Calculated properties

According to r2SCAN, Ga₄NP₂Bi [Pmm2] has a mean atomic volume of 20.2 Å^3/atom.
According to PET-OMat-S (machine-learned potential), Ni₂CuAl [P4/mmm] has a mean atomic volume of 11.5 Å^3/atom.
According to r2SCAN, CaTe₂ [I4/mcm] has a mean atomic volume of 31.7 Å^3/atom.
At the r2SCAN level, Pt₂CuAu [I4/mmm] shows a mean atomic volume of 15.0 Å^3/atom.
At the PBEsol level, ScTlGeI6 [P312] shows a mean atomic volume of 39.6 Å^3/atom.
At the r²SCAN+SOC level, K₂ThSnS₄ [P2/m] shows a mean atomic volume of 28.1 Å^3/atom.
At the PBEsol level, Mo₆PtIr [Pm-3] shows a mean atomic volume of 15.2 Å^3/atom.
At the rev-vdW-DF2 level, In₂SeS [P3m1] shows a mean atomic volume of 28.5 Å^3/atom.